{"compound": "Mg5Zn2O7", "space_group": "No. 166", "method": "HSE06 hybrid DFT", "calculated minimum direct energy gap [eV]": 5.08, "mass density [g/cm³]": 4.59, "energy relative to the most stable decomposition products [meV/atom]": 37}
{"compound": "RbKHfO2(O2)", "space_group": "No. 14", "method": "HSE06 hybrid DFT", "calculated minimum direct energy gap [eV]": 5.47, "calculated fundamental gap including spin–orbit effects [eV]": 5.46}